DFT results

Formula, Symmetry, lab value, Theory, Formation enthalpy [eV atom⁻¹]
SmY3O6, Ia-3, -, r2SCAN, -3.83
RbKAs, R-3m, -, r2SCAN, -0.46
B2 TaW, -, -, r2SCAN, -0.10
ordered K1.5Na1.5Bi, P-4m2, -, r²SCAN+rVV10, -0.52
HoRuB2, Pnma, -, r2SCAN, -0.69
TlIn2S4, I-4, -, r2SCAN, -0.55
AgCu2TaSe4, P-42m, -, r²SCAN+rVV10, -0.53
B8 aluminium arsenide, -, "AlAs (zincblende, F-43m): formation enthalpy = -116.3 kJ/mol (300 K)", r2SCAN, -0.31